K8Au6O (space group R-3) / DFT-r2SCAN / field gradient Vzz (Au): -15.8 ×10²¹ V/m² / field gradient's asymmetry (Au): 0.22 / quadrupole coupling size (Au): 209 MHz / highest NQR line (Au): 105 MHz
Sc2FeZn (space group P4/mmm) / r2SCAN+SOC / orbital moments (spins along c, Sc): -0.001 μB / orbital moments (spins along c, Fe): 0.054 μB / orbital moments (spins along a, Sc): -0.003 μB